Simulation summary

With DFT-LDA, we obtain for PdAl<sub>2</sub> in Fm-3m a formation energy from the elements of -0.7 eV per atom. Calculations on Ag4O3 in I41/amd (on the lattice of Cu4O3) with MACE-MPA-0 (machine-learned potential) (remark: without LO-TO splitting) yield a highest optical phonon frequency at Γ of 842 1/cm. With DFT (PBEsol), we obtain for α-silver gallium oxide ((0001) plane strained biaxially by -1%) an energy difference ΔE with respect to the unstrained lattice of 2.759 meV atom⁻¹ and an avg. in-plane stress (+ = tension) of -3.181 GPa. Calculations on GaAl<sub>2</sub>N<sub>2</sub>Sb in P2<sub>1</sub> with DFT (PBEsol) yield a bulk modulus B<sub>0</sub> of 125 GPa. Calculations on In<sub>2</sub>Ga<sub>2</sub>PSb<sub>3</sub> in R3m with MACE-MPA-0 (machine-learned potential) yield an elastic constant C<sub>44</sub> of 17.97 GPa, a ν<sub>H</sub> of 0.312, a H<sub>V</sub> (empirical estimate) of 3.145 GPa, a polycrystalline P-wave velocity of 3.820 km/s, an aggregate shear-wave velocity V<sub>S</sub> of 1.998 km/s and a Debye temperature (elastic) of 213.1 K. Calculations on PbHg<sub>5</sub>S<sub>2</sub>Te<sub>4</sub> in P3m1 with N12 yield a formation energy from the elements of -0.1 eV per atom. With hybrid DFT (HSE06), we obtain for FrK<sub>2</sub>F<sub>3</sub> in P-3m1 ([0001] axis strained uniaxially by +1.2%) a calculated minimum direct energy gap of 7.134 eV, an energy difference ΔE with respect to the unstrained lattice of 0.317 meV atom⁻¹ and an axial stress under uniaxial loading (tensile positive) of 0.377 GPa. Calculations on Al<sub>7</sub>PAs<sub>5</sub>Sb in R3m with PET-OMat-S (machine-learned potential) (remark: without LO-TO splitting) yield a highest optical phonon frequency at Γ of 420 1/cm.